Calculated properties

With r2SCAN+rVV10, we obtain for monoclinic Ag3RuBr6Cl2 in C2/m an Ag 4d PDOS at EF (states/eV/Ag atom) of 0.42, a Ru 4d PDOS at EF (states/eV/Ru atom) of 0.84, a Br 4p PDOS at EF (states/eV/Br atom) of 0.26 and a Cl 3p PDOS at EF (states/eV/Cl atom) of 0.47. Calculations on trigonal ZrTi3Sb2P2 in P3m1 with r²SCAN yield an atomic volume of 18.8 Å³ per atom. Calculations on AuGeTe in Pca21 with r²SCAN yield a ΔHf of -0.03 eV per atom. With r²SCAN, we obtain for orthorhombic V12Ga3Si in Pmmm a V 3d PDOS at EF (states/eV/V atom) of 1.35, a Ga 4s PDOS at EF (states/eV/Ga atom) of 0.023, a Ga 4p PDOS at EF (states/eV/Ga atom) of 0.34 and a Si 3p PDOS at EF (states/eV/Si atom) of 0.20. With r2SCAN+rVV10, we obtain for TlAg3MnSe4 in P-43m a bare Drude plasma energy of 1.94 eV, a lowest bulk plasmon energy of 12.68 eV, a solar-weighted absorptance of an optically thick sample of 74 %, a VLT (10 nm film) of 76 % and an interband ε2 averaged over 800–2500 nm of 5.8. With r²SCAN, we obtain for orthorhombic RbZn2SbH2 in Cmcm an electron effective mass for density of states calculations of 2.0 mₑ, a Nc at 300 K of 7e+19 cm⁻³, an energy offset of the second conduction band from the first of 0.52 eV, a mh* of 0.86 mₑ, a mdh* of 1.0 mₑ and a 300 K effective density of valence-band states NV of 2.5e+19 cm⁻³. Calculations on hexagonal HgP2 in P6_3/mmc with GW (G0W0@r2SCAN) yield a calculated smallest valence-to-conduction band separation at the same k-point of 0.93 eV, a renormalisation factor Z at the valence-band maximum of 0.77, a renormalisation factor Z at the conduction-band minimum of 0.78, a calculated Eg (with SOC) of 0.69 eV and a calculated Eg^dir (with SOC) of 0.91 eV. With r²SCAN, we obtain for tetragonal LaZnGeO in P4/nmm a σ_abs/V for a small spherical nanoparticle in water at λ = 400–700 nm of 4.6 μm²/μm³ and a σ_abs/V for a small spherical nanoparticle in water at λ = 700–1350 nm of 15 μm²/μm³.